## m-zirconium(IV) oxide, nitrogen-strontium pair (N$_{\mathrm{O}}$–Sr$_{\mathrm{Zr}}$), charge +2, spin 1/2, on the O site with 3 Zr at a mean 2.09 Å, about C1 symmetry, nucleus: Zr with 6 O at 2.07 to 2.20 Å and 1 N at 2.41 Å, 2.41 Å from the atom with the most spin
HSE06 results
remark: the isotropic part lacks core polarization
⁹¹Zr anisotropic hyperfine coupling constant b (A∥ = a + 2b): 0.70 MHz